- reaction Ir(C2H4)2(Cp)* → Ir(C2H4)2* + (Cp)* on Ir(211) precovered with 5.5 H per nm², surface cell area 1.82 nm²: rev-vdW-DF2 (remark: the barrier may be far too high, as the path may not begin at the reactant's lowest pose) Ir-C distance in the transition state (breaking bond) 3.24 Å, magnitude of the transition state's imaginary frequency (rigid slab) 70 cm-1, net Bader charge on the adsorbate in the transition state -0.33 e, zero-point correction to the forward barrier -0.06 eV